Calculated properties

- single NO molecule on freestanding monolayer h-BN with a pore formed by removing one N atom and its three neighbors and replacing the 6 edge atoms with O, activated complex for permeation: r2SCAN+rVV10 distance of its centre of mass from the sheet's mid-plane 0.07 Å, lateral distance of its centre of mass from the defect's centre 0.04 Å, acute angle between the line from the molecule's N to its O and the sheet's normal 6 degrees, Bader charge of the molecule -0.01 e, shortest distance from the molecule's N to the sheet's O 2.64 Å, shortest distance from the molecule's O to the sheet's O 2.61 Å